PET-OMat-S (machine-learned potential) gives NaLiZnSiSe4 (Pc, monoclinic) (remark: without LO-TO splitting) a top optical phonon of 415 cm-1.
HSE06+BSE predicts that AcScTeO6 (P312, trigonal) (-2% uniaxial strain along [0001]) has a refractive index at 589 nm with excitons of 2.018.
evGW0@PBEsol gives Cs2ZnTiTe4 (I-42m, tetragonal) a theoretical band gap of 3.09 eV.
HSE06 gives D022 TaAl3 (I4/mmm) (+2% biaxial strain in the (001) plane, other dimensions held) a theoretical band gap of 0.00 eV. When unstrained TaAl3 (I4/mmm) is measured, the band gap is 0 eV (metallic, no gap).
PBEsol predicts that Ba2BiNbO6 (C2/m, monoclinic) has a static permittivity of 142.2.
Stillinger-Weber (force field) gives Cd2Hg4STe5 (P3m1) (+0.5% uniaxial strain along [1-100]) a lowest optical phonon at the zone centre (negative if imaginary) of 20.60 cm⁻¹.
r2SCAN+D4 predicts that AgAl2Se3I (Cm, monoclinic) (remark: doubtful: it includes the strain energy of another functional's geometry) has an energy of formation of -0.84 eV/atom.
PBEsol gives ZrCuGa (F-43m, cubic) a lattice constant a of 5.914 Å, a density of 7.207 g/cm³ and a mean distance to the nearest neighbour of 2.561 Å.
HSE06 gives BaAu5 (P6/mmm) an energy of formation of -0.44 eV/atom.
r2SCAN-L predicts that KTiO3 (C2/m, monoclinic) (on the lattice of KHfO3) has a theoretical smallest direct gap of 1.783 eV.
vdW-DF-cx predicts that MnPt5 (P2/m, monoclinic) has a density of states within about 0.4 eV of the Fermi level of 0.999 states/eV per atom, a spin polarisation near the Fermi level of 21.52 % and a largest spin moment on one atom of 3.868 μB.
r2SCAN gives MgCdZn2Se4 (I-42m, tetragonal) a theoretical band gap of 1.91 eV.
HSE06 gives CdCu2O3 (Pmmn) a theoretical band gap of 0.00 eV.
r2SCAN predicts that RbNa2CuSe2 (I4mm, tetragonal) (remark: doubtful) has a hole mass (harmonic mean over directions) of 1.383 m_e.
rev-vdW-DF2 predicts that Sn3Ge2S10 (P-3m1, trigonal) (-2.4% biaxial strain in the (0001) plane) has a theoretical band gap of 0.55 eV.
r2SCAN gives Cd2Zn2TeS3 (Cm, monoclinic) a mean distance from the Cd site to its 4 nearest neighbours of 2.608 Å.
evGW@r2SCAN predicts that Cd2SSe (P-4m2) (+4.5% biaxial strain in the (110) plane, other dimensions held) has a theoretical band gap of 1.49 eV.
PET-MAD-S 1.6 (machine-learned potential) gives Hg2Zn2Se3Te (C2) a volume of 27.3 Å³/atom.
r2SCAN predicts that Na3LiBe2S4 (Cm, monoclinic) has a mean electronic relative permittivity of 3.829 and a long-wavelength refractive index (mean over directions) of 1.957.
optPBE-vdW predicts that Ni3Rh (Pm-3m, cubic) has a density of states within about 0.4 eV of the Fermi level of 1.688 states/eV per atom, a spin polarisation near the Fermi level of -37.36 % and a largest spin moment on one atom of 0.673 μB.
r2SCAN gives YCuAg3Zn2 (Fmm2, orthorhombic) an energy of formation of -0.18 eV/atom.
HSE06 predicts that cubic Sr2Si (-0.8% biaxial strain in the (001) plane) has a theoretical band gap of 0.72 eV.
PBEsol predicts that Cs5AuO2Se (P4/mmm) has a lowest optical phonon at the zone centre (negative if imaginary) of 23.32 cm⁻¹.
PBEsol predicts that CaZn2Si (R-3m) has an elastic Debye temperature of 313.0 K.
r2SCAN gives WZr2TiN4 (Pmm2, orthorhombic) an energy of formation of -1.42 eV/atom.
HSE03 predicts that Hg3Se2Te (Imm2, orthorhombic) has a theoretical band gap of 0.00 eV.
OFR2 gives AgInTeSe (I212121, orthorhombic) a volume of 30.1 Å³/atom.
r2SCAN gives Pb2HfTiO6 (R3, rhombohedral) (remark: without LO-TO splitting) a top optical phonon of 682 cm-1.
PBEsol predicts that Tl2Se5 (I4/m, tetragonal) has a mean electron mass of 0.44 m_e.
LDA gives RbK5P2 (P3m1) a volume of 32.7 Å³/atom.
DD-RSH-CAM gives GaAl5N6 (P3m1, trigonal) (-3% uniaxial strain along [0001]) a theoretical band gap of 5.07 eV.
HSE06 gives CrRh2 (Cmcm) a density of states within about 0.2 eV of the Fermi level of 0.629 states/eV per atom.